First-principles data

When trigonal La2Au2GeIn [#156] (uniaxial [1-100] strain of +2%) is calculated with DFT (r2SCAN), the density of electronic states g(E) within roughly 0.2 eV on either side of the Fermi level is 0.553 states/eV per atom, the E(ε) − E(0) is 1.995 meV per atom and the uniaxial stress (tension positive) is 1.220 GPa.
When hexagonal TiMoS4 [#187] is calculated with r2SCAN+rVV10 (remark: doubtful), the density of electronic states g(E) within roughly 0.2 eV on either side of the Fermi level is 0.150 states/eV per atom.
When trigonal Ge2SbBiTe5 [#156] is calculated with DFT (LDA), the ΔHf is -0.13 eV/atom.
When tetragonal CaRuO2Se [#123] is calculated with SevenNet-l3i5 (machine-learned potential), the Voigt–Reuss–Hill shear modulus is 32.73 GPa, the Young's modulus (Voigt–Reuss–Hill average) is 88.72 GPa, the C11 is 231.8 GPa, the C12 is 139.6 GPa, the C13 is 29.94 GPa and the C33 is 137.5 GPa.
When monoclinic MgZn4O5 [#8] ((100) in-plane biaxial strain of +1%, no out-of-plane cell relaxation) is calculated with HSE06@PBE, the theoretical band-gap energy is 2.85 eV. When Zn0.8Mg0.2O (alloy, wurtzite, P63mc) is measured, the optical gap is 3.75 eV (film, 300 K, nominal composition, Mg fraction 0.1725 by EDX, Tauc plot of absorption).
We ran DFT-PBEsol on trigonal GaAl2N3 [#156] and found that its one-third of the trace of the high-frequency dielectric tensor is 5.058.
We ran DFT (LDA) on Ti3AlN [Pm-3m] (at 1.5 GPa) (remark: without LO-TO splitting) and found that its highest phonon wavenumber at q = 0 (without LO–TO splitting) is 681 1/cm.
When rhombohedral KBiO2 [#166] is calculated with PBE+D4, the C13 is 40.40 GPa, the C33 is 106.7 GPa, the C44 is 34.27 GPa, the Poisson's ratio νH in the Hill approximation is 0.266, the polycrystalline longitudinal sound velocity is 4.320 km/s and the transverse acoustic velocity vT in polycrystalline form is 2.439 km/s.